Task: estimate the r²SCAN result for In₄Sn₄Bi₃Sb in #215 (under 1.5 GPa) (remark: doubtful).
Answer: D(E) averaged from about 0.4 eV below to about 0.4 eV above E_F 0.316 states/eV per atom

Task: estimate the WC result for Fe₆PtPdNi₂ in #99 (-4.5% (001) biaxial strain).
Answer: D(E) averaged from about 0.2 eV below to about 0.2 eV above E_F 0.698 states/eV per atom, spin polarisation of the electronic states near the Fermi level -49.04 % and max. atomic spin moment m_s 2.759 Bohr magnetons

Q: What does SOGGA give for Zr₂CuAl in #123?
A: The B_0 is 120 GPa.

Q: What does HISS give for Sc5FePd4 in P4/mmm?
A: The D(E) averaged from about 0.2 eV below to about 0.2 eV above E_F is 0.379 states/eV per atom.

Task: estimate the r2SCAN+rVV10 result for ordered ZrS₀.₅Te₁.₅ in #164.
Answer: E_form -1.24 eV atom⁻¹

Task: estimate the r²SCAN result for MnFeCo₂₀Cu₂ in #38 (remark: doubtful).
Answer: atomic volume 11.0 Å³/atom

Task: estimate the WC result for Nb₅MoSn₂ in #115 (-2% (001) biaxial strain).
Answer: D(E) averaged from about 0.2 eV below to about 0.2 eV above E_F 0.960 states/eV per atom

Task: estimate the HSE06 result for HfRh in P4/mmm (on the lattice of TaRh).
Answer: D(E) averaged from about 0.2 eV below to about 0.2 eV above E_F 0.577 states/eV per atom and mean magnitude of the group velocity on the Fermi surface 8.253 10⁵ m/s

Task: estimate the OFR2 result for In₃Pt₂Ga₄ in #12 (lattice parameters set to Mg₃Pt₂Ga₄ values).
Answer: D(E) averaged from about 0.2 eV below to about 0.2 eV above E_F 0.414 states/eV per atom

Q: What does GGA-PBEsol give for CsRbBr₂Cl₄ in #166?
A: The orientationally averaged effective hole mass (harmonic average) is 1.930 m0, the Voigt–Reuss–Hill shear modulus is 6.13 GPa, the Hill-averaged Young's modulus is 15.85 GPa, the elastic modulus C11 is 21.79 GPa and the elastic modulus C12 is 9.75 GPa.

Q: What does GGA-PBEsol give for Sc₅In₄Ge in #123?
A: The D(E) averaged from about 0.2 eV below to about 0.2 eV above E_F is 1.068 states/eV per atom.

Task: estimate the r²SCAN result for TiCoCuIr in #216 (remark: doubtful).
Answer: D(E) averaged from about 0.2 eV below to about 0.2 eV above E_F 1.121 states/eV per atom, mean magnitude of the group velocity on the Fermi surface 2.429 10⁵ m/s, spin polarisation of the electronic states near the Fermi level -11.14 % and max. atomic spin moment m_s 1.893 Bohr magnetons